Simulation summary

compound & symmetry & system & functional & remark & result \\
\hline
ordered Mg$_{0.5}$Cd$_{0.5}$Te & Pmc2$_{1}$ & Zn$_\text{Mg}$ defect, 1 in 8 & DFT-r2SCAN & - & lattice constant a 4.590 Å; lattice constant b 7.931 Å; lattice constant c 7.509 Å; mean distance from the doped site to its 4 nearest neighbours 2.673 Å; change in volume per atom -1.020 % \\
F$_{7}$SnY & P2$_{1}$ & Er$_\text{Y}$ defect, 1 in 4 & DFT-PBEsol & - & calculated widest gap near the Fermi level 2.540 eV; calculated gap between filled and empty levels 0.873 eV \\
Na2CdSTe & P3m1 & (11-20) surface, 11.4 Å film & DFT-PBEsol & - & calculated band gap 1.6 eV \\
ordered Cd$_{0.25}$Zn$_{0.75}$Te & P1 & Zn$_\text{Cd}^{0}$ defect, 32-atom cell, from the pure elements & WC & doubtful: it includes the strain energy of another functional's geometry & defect formation energy 0.0 eV \\
YPt2Cu & I4/mmm & (100) surface, 4.1 Å film & HSE03 & doubtful: it includes the strain energy of another functional's geometry & surface energy 1.5 J/m2 \\
(11-20) Co$_{4}$NiPd surface & P-6m2 & 6.3 Å film & DFT-HSE06 & - & density of states within about 0.2 eV of the Fermi level 0.262 states/eV per atom; spin polarisation near the Fermi level -6.45 %; largest spin moment on one atom 2.207 μB \\
CuO$_{6}$Y$_{3}$ & P-1 & - & r²SCAN+D3(BJ) & - & mean electron mass 1.91 m_e \\
Sn$_{3}$Ti$_{5}$ & P6$_{3}$/mcm & Y$_\text{Sn}$ defect, 1 in 12 & DFT-r2SCAN & - & lattice constant a 8.075 Å; lattice constant c 5.421 Å; mean distance from the doped site to its 11 nearest neighbours 2.981 Å; change in volume per atom 1.111 % \\
Zr2WTi2C5 & R-3m & Si substituting for C (next to 6 Ti), 1 in 20 & DFT-r2SCAN & - & lattice constant a 3.199 Å; lattice constant c 39.13 Å; mean distance from the doped site to its 6 nearest neighbours 2.365 Å; change in volume per atom 2.451 % \\
Sr3Au4Cu2 & C2/m & - & mBEEF & - & density of states within about 0.4 eV of the Fermi level 0.380 states/eV per atom \\
S$_{2}$Se$_{2}$SnZr & C2/m & Pt$_\text{Sn}$ defect, 1 in 6 & rVV10 & - & substitution energy 0.1 eV \\
(10-10) ordered Zr$_{0.5}$Ti$_{0.5}$Mn$_{2}$ surface & P-3m1 & 4.1 Å film & CHGNet 0.3.0 (machine-learned potential) & - & surface energy 2.0 J/m2 \\
Fe$_{4}$Hf$_{7}$Ta$_{4}$Ti & C2/m & - & MACE-MPA-0 (machine-learned potential) & - & transverse speed of sound in a polycrystal 1.725 km/s; elastic Debye temperature 223.0 K \\
Ba$_{5}$InPt$_{2}$ & Fmmm & Vac$_\text{In}^{0}$ defect, 32-atom cell, from the pure elements & rev-vdW-DF2 & doubtful: it includes the strain energy of another functional's geometry & defect formation energy 1.4 eV \\
monoclinic Rb2KYF6 & - & - & DFT-HSE06 & - & calculated widest gap near the Fermi level 8.506 eV; calculated gap between filled and empty levels 8.506 eV \\
Au$_{3}$CuGa$_{2}$ & Pmmn & - & DFT-PBEsol & - & volume 16 Å³/atom \\
(10-10) CoMo$_{2}$Ni$_{2}$Si$_{4}$ surface & P-3m1 & 9.8 Å film & HSEsol & - & calculated band gap 0.0 eV \\
Al$_{2}$Gd$_{2}$O$_{7}$Sr & I4/mmm & Vac$_\text{Gd}^{0}$ defect, 48-atom cell, from the pure elements & DFT-PBEsol & - & defect formation energy 12.0 eV \\
Au$_{6}$CoMnPd & Cm & - & DFT-r2SCAN & - & net moment 0.7 μB/atom \\
(100) Sc$_{5}$Se$_{4}$Si surface & I4/m & 8.6 Å film & DFT-r2SCAN & - & surface energy 1.0 J/m2 \\
RuIr8 & I4/mmm & - & SevenNet-0 (machine-learned potential) & - & lowest optical phonon at the zone centre (negative if imaginary) 12.91 cm⁻¹ \\
scheelite-type GeO$_{4}$U & - & - & DFT-r2SCAN & doubtful: it includes the strain energy of another functional's geometry & energy of formation -2.8 eV/atom \\
Br$_{3}$KSr & R-3 & Se$_\text{Br}$ defect, 16.7% Se & MS1 & - & net spin moment of the cell 1 μB; largest spin moment on one atom 0.526 μB \\
ζ′-Au5Sn & - & Re substituting for Sn, 1 in 4 & TM & doubtful & substitution energy 3.2 eV \\
scheelite-type ScVO4 & I41/a & Zn substituting for V, 1 in 4 & DFT-r2SCAN & - & net spin moment of the cell 3 μB; largest spin moment on one atom 0.721 μB \\
(10-10) Ca$_{2}$Ir$_{3}$V surface & P6$_{3}$/mmc & 4.7 Å film & r²SCAN+SOC & doubtful: it includes the strain energy of another functional's geometry & surface energy 1.6 J/m2 \\
Al$_{3}$CaGe & P1 & Sr$_\text{Ca}$ defect, 1 in 5 & DFT-PBEsol & - & substitution energy -0.2 eV \\
2H-silicon carbide & P6$_{3}$mc & Pd$_\text{Si}$ defect, 1 in 24 & DFT-PBEsol & - & net spin moment of the cell 2 μB; largest spin moment on one atom 0.412 μB \\
(110) MnMoNbTa surface & P4mm & 13.2 Å film & DFT-HSE06 & - & calculated band gap 0.0 eV \\
Cd$_{8}$S$_{5}$SeTe$_{2}$ & Pmm2 & Vac$_\text{Cd}^{0}$ defect (site 1 of 6), 32-atom cell & DFT-HSE06 & - & calculated gap between filled and empty levels 0.000 eV; net spin moment of the cell 2 μB; largest spin moment on one atom 0.348 μB \\
(100) AlAs$_{2}$In$_{2}$P surface & I-4m2 & 8.3 Å film & DFT-HSE06 & - & surface energy 0.7 J/m2 \\
ordered MoTe$_{1.25}$S$_{0.75}$ & Cm & - & SG4 & - & hole mass (harmonic mean over directions) 1.781 m_e \\